[HISS] C replacing O near the interface of an amorphous HfO2 layer on amorphous InGaZn4O7, at a depth of 0.2 Å in amorphous HfO2 from interface 1 (remark: one site in one model; one charge is only metastable; includes a wider rearrangement of the stack; an unsure charge correction; its depth differs with its charge; the same calculation in HSE06 missed its lab check): thermodynamic charge-state transition energy (+6/+5) measured from the valence band top of amorphous InGaZn4O7 = 3.67 eV
[HSE06] C replacing O near the interface of an amorphous Al2O3 layer on amorphous InGaZn4O7, at a depth of 6.6 Å in amorphous InGaZn4O7 from interface 1 (remark: one site in one model; a metastable level; the glass itself may hold the carrier; includes a wider rearrangement of the stack; this method missed its lab check): thermodynamic charge-state transition energy (+1/0) measured from the valence band top of amorphous InGaZn4O7 = 2.15 eV, thermodynamic charge-state transition energy (-1/-2) measured from the valence band top of amorphous InGaZn4O7 = 1.94 eV